First-principles data

A sheet of Te2As2S (two layers, parallel, Te over S) was studied in HSE06+D3, where its calculated E_gap equals 1.2 eV.
Within HSE, Pt2Al3 (P-3m1) is found to have a calculated E_gap of 0.0 eV.
Within r²SCAN-L, orthorhombic La-W-Fe compound LaWFe (Imma) is found to have a calculated E_gap of 0.0 eV.
orthorhombic Sc-Ru-Fe-Co compound Sc₆Ru₄FeCo (Pmma) (2 + 2 superlattice) was studied in HSE, where its calculated E_gap equals 0.0 eV.